First-principles data

* La4YTe7 [Cm], (001) surface: r2SCAN adsorption energy of whole H2O in r2SCAN -1.04 eV
* La₂WN₃ [Immm, No. 71], (110) facet: r2SCAN work function 2.86 eV
* CaPt3P [P4/nmm], (101) surface, sites: 1: RPA, on RPBE's structures adsorption energy of S in the RPA -2.21 eV
* RbIO4 [I41/a]: HSE06 formation energy -0.62 eV per atom
* BiGa2Se4 [P4/nnc]: r2SCAN+rVV10 calculated band gap 2.33 eV
* BiCu₃Se₄ [I-42m, No. 121]: r2SCAN shear modulus 17 GPa, Young's modulus 47 GPa
* MgFeP₄O₁₂ [C2/c, No. 15]: r2SCAN+U bulk modulus 69 GPa
* Mg₄NiRh [P6₂22, No. 180], (10-10) facet, spin-unpolarized: r2SCAN+rVV10 surface energy 1.38 J/m²
* Be₂Sn₂AsP₃ [C2, No. 5]: HSE06 with spin-orbit coupling excess of the least direct gap over the band gap by HSE06 with spin-orbit coupling 0.14 eV, narrowing of HSE06's band gap by spin-orbit coupling 0.03 eV
* Gd2LuNi9 [R3m]: r2SCAN, from the Fermi surface mean plasma frequency 2.41 eV
* Cu₂PS₄ [I-42m, No. 121], (101) facet: the study of adsorption in HSE06 (starting from r2SCAN's structures) adsorption energy of H by HSE06 -0.72 eV, adsorption energy of S by HSE06 0.84 eV, adsorption energy of H less that of S by HSE06 -1.55 eV
* Ru₂O₅ [C2/c, No. 15], neutral O-site vacancy (VO), oxygen-rich environment: r2SCAN formation energy 2.44 eV